formula  theory  result
junction between GaSb$_{0.9375}$As$_{0.0625}$ and Al$_{0.75}$In$_{0.25}$As grown on In$_{0.8125}$Ga$_{0.1875}$As$_{0.3125}$P$_{0.6875}$(110)  HSE06 + SOC  electron barrier from the first layer into the second 0.127 eV; hole barrier from the first layer into the second 1.27 eV; calculated first layer's gap 0.384 eV; calculated second layer's gap 1.78 eV
junction between GaSb$_{0.9375}$As$_{0.0625}$ and Al$_{0.625}$Ga$_{0.375}$As$_{0.4375}$Sb$_{0.5625}$ grown on In$_{0.75}$Al$_{0.25}$As(001)  HSE06 + SOC  electron barrier from the first layer into the second 0.210 eV; hole barrier from the first layer into the second 0.553 eV; calculated first layer's gap 0.635 eV; calculated second layer's gap 1.40 eV
junction between GaSb$_{0.4375}$As$_{0.5625}$ and Ga$_{0.5}$Al$_{0.5}$As grown on GaAs(001)  HSE06 + SOC  electron barrier from the first layer into the second 0.207 eV; hole barrier from the first layer into the second 0.883 eV; calculated first layer's gap 0.866 eV; calculated second layer's gap 1.96 eV
junction between GaSb$_{0.125}$As$_{0.875}$ and Al$_{0.6875}$In$_{0.3125}$P grown on GaAs(001)  HSE06 + SOC  electron barrier from the first layer into the second 0.0324 eV; hole barrier from the first layer into the second 0.997 eV; calculated first layer's gap 1.06 eV; calculated second layer's gap 2.09 eV
junction between Ga0.875In0.125N and GaN grown on Ga0.875In0.125N(0001)  HSE06 + SOC  electron barrier from the first layer into the second 0.291 eV; calculated first layer's gap 2.69 eV; calculated second layer's gap 3.04 eV
junction between Ge$_{0.84375}$Si$_{0.15625}$ and Sn$_{0.125}$Si$_{0.875}$ grown on Si(001)  HSE06 + SOC  electron barrier from the first layer into the second -0.343 eV; hole barrier from the first layer into the second 0.391 eV; calculated first layer's gap 0.552 eV; calculated second layer's gap 0.600 eV
junction between Ga$_{0.75}$In$_{0.25}$N and Ga$_{0.6875}$Al$_{0.3125}$N grown on GaN(0001)  HSE06 + SOC  electron barrier from the first layer into the second 0.995 eV; calculated first layer's gap 2.30 eV; calculated second layer's gap 3.80 eV
junction between Cd$_{0.8125}$Zn$_{0.1875}$Se and MgTe$_{0.1875}$Se$_{0.8125}$ grown on Zn$_{0.125}$Cd$_{0.875}$Se(001)  HSE06 + SOC  electron barrier from the first layer into the second 1.18 eV; hole barrier from the first layer into the second 0.334 eV; calculated first layer's gap 1.48 eV; calculated second layer's gap 3.00 eV